Ni2SnSb (space group P-6m2) by r2SCAN meta-GGA -> formation energy -0.26 eV per atom
FeCo<sub>2</sub>P<sub>3</sub> (space group Pnma, #62) by r2SCAN meta-GGA -> formation energy -0.49 eV per atom
La<sub>2</sub>Bi<sub>4</sub>O<sub>9</sub> (space group P1, #1) by r2SCAN meta-GGA -> V/N 18.4 Å³ per atom
Y<sub>9</sub>Co<sub>8</sub>Al<sub>7</sub> (10-2) surface (space group Pm, #6) by r2SCAN meta-GGA -> surface energy 1.21 J m⁻²
Ba<sub>4</sub>La<sub>3</sub>Ge<sub>13</sub> (space group Cmcm, #63) by r2SCAN meta-GGA -> net magnetic moment μ 0.00 μB per atom
B2 PdCu by revTPSS -> net magnetic moment μ 0.00 μB per atom
NbVO<sub>5</sub> (space group Pnma, #62) by DD-r²SCANH with spin-orbit coupling -> theoretical VBM–CBM gap 3.94 eV
MnCo<sub>5</sub>N<sub>2</sub> (space group Cmmm, #65) by r2SCAN meta-GGA -> net magnetic moment μ 0.00 μB per atom
Sr<sub>15</sub>W<sub>8</sub>PoO<sub>40</sub> (space group P1, #1) by r2SCAN meta-GGA -> formation energy -2.85 eV per atom
Zr<sub>2</sub>CuBi<sub>3</sub> (001) surface (space group P-4m2, #115) by the study of adsorption in HSE06 (starting from r²SCAN's structures) -> HSE06-calculated hydrogen adsorption energy ΔE_H -0.41 eV, HSE06-calculated sulfur adsorption energy ΔE_S -0.88 eV, ΔΔE_ads(H − S) from HSE06 hybrid DFT 0.48 eV
Sc<sub>4</sub>Hf<sub>3</sub>TaN<sub>8</sub> (space group R-3m, #166) by r2SCAN meta-GGA -> shear modulus of elasticity 186 GPa, Young's modulus 448 GPa
SnSe<sub>2</sub> (space group I-42d, #122) by r²SCAN+rVV10 (remark: with most of the surface rearranged) -> weighted surface energy γ̄ (Wulff shape) 0.46 J m⁻², fraction of the Wulff shape covered by the predominant {hkl} family 68 %, equilibrium crystal shape (ECS) flatness 1, crystal elongation from the Wulff construction 1.09, equilibrium morphology sphericity 0.92, nanoparticle formation energy (size 5 nm) -0.261 eV per atom
SrMnGe (space group P4/nmm) by r2SCAN meta-GGA -> density ρ 4.94 g/cc, formation energy with respect to competing phases -68 meV per atom, atomization energy per atom 3.54 eV per atom
Cu2ZnSiO4 (space group Pc) by r²SCANh -> theoretical VBM–CBM gap 1.27 eV
W<sub>2</sub>CoSn (001) surface (space group I4/mmm, #139) by r2SCAN meta-GGA -> surface energy 0.27 J m⁻²
Ba<sub>2</sub>GaTaO<sub>6</sub> (space group Fm-3m, #225) by r2SCAN meta-GGA (remark: without LO-TO splitting) -> highest-frequency Γ mode without LO–TO splitting 789 cm^-1
MgBeF<sub>4</sub> (space group Cmcm, #63) by r²SCAN+rVV10 -> formation energy -3.67 eV per atom
NiSbAsO4 (space group Pmc21) by r²SCAN+U -> B<sub>0</sub> 67 GPa
V<sub>10</sub>Re<sub>3</sub>Fe<sub>3</sub>Sb<sub>2</sub> (001) surface (space group I4/mmm, #139) by r2SCAN meta-GGA (remark: on (001), next to V) -> H<sub>2</sub> dissociation barrier starting from the gas-phase molecule at the r2SCAN level 1.2 eV, E<sub>a</sub>(H<sub>2</sub>* dissociation, r2SCAN) 1.47 eV, transition-state energy E<sub>TS</sub> for dissociative adsorption of H<sub>2</sub> (r²SCAN) 1.20 eV, r2SCAN final-state (FS) energy of H<sub>2</sub> split into neighbouring adsorbates 0.93 eV
TiPt<sub>2</sub>Zn (211) surface (space group P4/mmm, #123) by r2SCAN meta-GGA -> surface energy 1.55 J m⁻²
CaYScHfO<sub>6</sub> (space group Pc, #7) by r2SCAN meta-GGA -> energy gain upon hole self-trapping 0.56 eV, self-trapped hole level depth 1.62 eV
MnNi<sub>2</sub>In<sub>2</sub> (11-20) surface (space group P-3m1, #164) by r2SCAN meta-GGA -> WF 4.34 eV
cherepanovite (RhAs), (001) surface by r2SCAN meta-GGA -> surface energy 0.87 J m⁻²
Ca15Sc(AsO3)(SeO3)15 (space group P1), (100) surface by r2SCAN meta-GGA -> surface energy 0.24 J m⁻²